Computed values

Within LDA, carbon diselenide (space group P4₂/mnm) (remark: doubtful) is found to have a mh* (harmonic average over directions) of 1.002 m0.
MnCu4Al5 (space group P4/mmm) (-2.25% biaxial strain in the (100) plane, other dimensions held) was studied in GAM, where its spin polarization ratio near the Fermi energy equals -7.31 % and its maximum local spin moment equals 2.293 μ_B.
Cu₇Si₂ (space group P3̄m1) (P = 12 GPa) was studied in LDA, where its R at 589 nm equals 44.34 %, its index of refraction at 589 nm equals 2.185, its absorption index k at 589 nm equals 2.358, its index of refraction at 193 nm equals 1.660 and its absorption index k at 193 nm equals 1.951.
Within OFR2, Cu₂CdGeSe₂Te₂ (space group P1) (ordered, space group P1, 50% unlike pairs) (remark: doubtful: it includes the strain energy of another functional's geometry) is found to have a formation enthalpy of -0.2 eV per atom.